## gaseous WSCl2, name: dichlorosulfidotungsten
ωB97M-V//ωB97X-D3(BJ) results
remark: not checked against measurements; a ground state's spin is unsure
vertical ionisation energy (VIE): 8.62 eV
adiabatic ionization potential: 8.35 eV
VEA: 2.04 eV
AEA: 2.11 eV
vertical detachment energy (VDE) of the anion: 2.18 eV

## gaseous HfF4(C2H4), name: (ethylene)tetrafluorohafnium
r²SCAN-D4//ωB97X-D3(BJ) results
remark: not checked against measurements
vertical ionisation energy (VIE): 11.32 eV
IE_ad (cation made up of loosely associated fragments): 10.05 eV
AEA: 1.28 eV
vertical detachment energy (VDE) of the anion: 2.74 eV

## gaseous SiMe(NCO), name: (isocyanato)(methyl)silicon
B2GP-PLYP-D3(BJ)//ωB97X-D3(BJ) results
remark: not checked against measurements
vertical ionisation energy (VIE): 8.62 eV
adiabatic ionization potential: 8.20 eV
VEA: 0.65 eV
AEA: 0.86 eV
vertical detachment energy (VDE) of the anion: 1.03 eV

## gaseous CH2SiH3, name: silylmethyl radical
PBE0-D3(BJ)//ωB97X-D3(BJ) results
remark: not checked against measurements
vertical ionisation energy (VIE): 9.43 eV
adiabatic IP (cation undergoes rearrangement): 6.98 eV
VEA: 0.59 eV
vertical detachment energy (VDE) of the anion: 1.17 eV

## gaseous InMe(O2CH), name: (formato)(methyl)indium
PBE0-D3(BJ)//ωB97X-D3(BJ) results
remark: not checked against measurements
vertical ionisation energy (VIE): 7.80 eV
adiabatic ionization potential: 6.76 eV
VEA: 1.32 eV
AEA: 1.83 eV
vertical detachment energy (VDE) of the anion: 2.23 eV

## gaseous MoF5(NHMe), name: pentafluoro(methylamido)molybdenum
PBE0-D3(BJ)//ωB97X-D3(BJ) results
remark: not checked against measurements
vertical ionisation energy (VIE): 10.76 eV
VEA: 2.71 eV
AEA: 3.37 eV
vertical detachment energy (VDE) of the anion: 3.79 eV

## gaseous HfCl(OMe), name: chloro(methoxo)hafnium
CCSD(T)//ωB97X-D3(BJ) results
remark: not checked against measurements; the spin-orbit correction may lower a closed shell slightly too much
vertical ionisation energy (VIE): 7.50 eV
adiabatic ionization potential: 7.01 eV
VEA: 0.54 eV
AEA: 0.68 eV

## gaseous Sc(MeCp)2, name: bis(methylcyclopentadienyl)scandium
PBE0-D3(BJ)//ωB97X-D3(BJ) results
remark: not checked against measurements
vertical ionisation energy (VIE): 5.04 eV
adiabatic ionization potential: 4.96 eV

## gaseous Se(SiMe3)F, name: fluoro(trimethylsilyl)selenium
PBE0-D3(BJ)//ωB97X-D3(BJ) results
remark: not checked against measurements
vertical ionisation energy (VIE): 8.68 eV
adiabatic ionization potential: 8.39 eV
VEA: 0.21 eV
EA (adiabatic, to the rearranged anion): 1.95 eV
vertical detachment energy of the rearranged anion: 3.61 eV

## gaseous Ni(vtms)(CO)2, name: dicarbonyl(vinyltrimethylsilane)nickel
B2GP-PLYP-D3(BJ)//ωB97X-D3(BJ) results
remark: not checked against measurements; the double hybrid and the other functionals disagree
vertical ionisation energy (VIE): 9.29 eV
adiabatic ionization potential: 8.91 eV

## gaseous Si(OH)(OtBu)2, name: bis(tert-butoxo)(hydroxo)silicon
B2GP-PLYP-D3(BJ)//ωB97X-D3(BJ) results
remark: not checked against measurements
vertical ionisation energy (VIE): 7.18 eV
adiabatic ionization potential: 5.63 eV
VEA: 0.29 eV
AEA: 1.20 eV
vertical detachment energy (VDE) of the anion: 2.10 eV

## gaseous HfF2Cl, name: chlorodifluorohafnium
CCSD(T)//ωB97X-D3(BJ) results
remark: not checked against measurements
vertical ionisation energy (VIE): 8.22 eV
adiabatic ionization potential: 7.96 eV
VEA: 1.34 eV
AEA: 1.38 eV
vertical detachment energy (VDE) of the anion: 1.47 eV

## gaseous CoCl2(tmeda), name: dichloro(tetramethylethylenediamine)cobalt
PBE0-D3(BJ)//ωB97X-D3(BJ) results
remark: not checked against measurements
vertical ionisation energy (VIE): 7.84 eV
adiabatic ionization potential: 7.60 eV
VEA: 0.19 eV
AEA: 0.46 eV
vertical detachment energy (VDE) of the anion: 0.71 eV

## gaseous Zr(NMe2)(OH)3, name: (dimethylamido)trihydroxozirconium
ωB97M-V//ωB97X-D3(BJ) results
remark: not checked against measurements
vertical ionisation energy (VIE): 8.02 eV
adiabatic ionization potential: 7.33 eV

## gaseous MoOF2, name: difluorooxomolybdenum
PBE0-D3(BJ)//ωB97X-D3(BJ) results
remark: not checked against measurements
vertical ionisation energy (VIE): 10.10 eV
adiabatic ionization potential: 9.57 eV
VEA: 1.47 eV
AEA: 1.55 eV
vertical detachment energy (VDE) of the anion: 1.66 eV

## gaseous In(SiH3)3, name: tris(silyl)indium
PBE0-D3(BJ)//ωB97X-D3(BJ) results
remark: not checked against measurements
vertical ionisation energy (VIE): 8.63 eV
adiabatic ionization potential: 7.87 eV
VEA: 1.17 eV
AEA: 1.48 eV
vertical detachment energy (VDE) of the anion: 2.01 eV